First-principles data

A C atom (bonded to O and 2 C; one of 2 alike) of intact adsorbed acetylacetone (enol) on 0.5 ML O(3-fold hollow)/Mo(110)-(2×1) (coverage 0.89 per nm²) was studied in r²SCAN ΔSCF on r²SCAN+rVV10 geometries (remark: not checked against measurements; at best metastable, as a reacted form is lower), where its core-level C 1s binding-energy shift (relative to C bonded to O and 2 C in gaseous Hacac, C-O 1.25 Å, C-C 1.43 to 1.50 Å, after adding the adsorbate-free surface's work function) equals -1.81 eV, its initial-state part of the C 1s shift (relative to C bonded to O and 2 C in gaseous Hacac, C-O 1.25 Å, C-C 1.43 to 1.50 Å, after adding the adsorbate-free surface's work function) equals 1.80 eV and its final-state (screening) part of the C 1s shift (relative to C bonded to O and 2 C in gaseous Hacac, C-O 1.25 Å, C-C 1.43 to 1.50 Å, after adding the adsorbate-free surface's work function) equals -3.61 eV.

Within HSE06, the Zn-Cr pair (Zn_Si–Cr_i) in silicon (in its lowest form at each charge) is found to have a minimum eigenvalue of the elastic dipole tensor P(q = -1), electron chemical potential at the VBM (positive for a defect that expands the host) of 5.4 eV, an intermediate principal value of the force dipole tensor (elastic dipole, positive for dilation of the crystal) in the -1 charge state, EF at the valence band top of 5.4 eV and a maximum eigenvalue of the elastic dipole tensor Pij for q = -1 and EF = E_VBM (positive = expansive) of 7.2 eV.